Computed values

When sodium silicide (P4₂/nmc) is calculated with r²SCAN+rVV10, the formation energy is -0.05 eV per atom.

When Ca4Lu2O7 (Cmcm) is calculated with r²SCAN, the formation energy is -3.43 eV per atom.

When Ca₁₀Ti₉H₄O₂₆ (Pm) is calculated with r²SCANh, the formation energy is -3.10 eV per atom.

We ran r²SCAN on CuTi₁₉N₂₀ (Imma) and found that its formation energy is -1.82 eV per atom.

When Na₂Pd₅AlI₂Br₂ (I4/mmm) is calculated with r²SCAN+rVV10, the formation energy is -0.86 eV per atom.

We ran HSE06+D3 on SiSe (P21/c) and found that its formation energy is -0.33 eV per atom.

When Bi₁₅Te₂₂ (Cm) (no spin) is calculated with r²SCAN+rVV10, the formation energy is -0.19 eV per atom.

When SrLa₈Zr₇N₁₆ (P1) is calculated with r²SCAN, the formation energy is -1.68 eV per atom.

We ran r²SCAN+rVV10 on Cd₉Te₇Se₂ (F222) and found that its formation energy is -0.56 eV per atom.

We ran r²SCAN on Sr₂PtHfO₆ (P2₁/c) (no spin) and found that its formation energy is -2.72 eV per atom.

We ran r²SCAN on Rb₃MnRh₂Sn₄O₁₄ (P-1) and found that its formation energy is -1.70 eV per atom.

We ran r²SCAN on Gd₁₆NbSi₇O₄₀ (P1) and found that its formation energy is -3.53 eV per atom.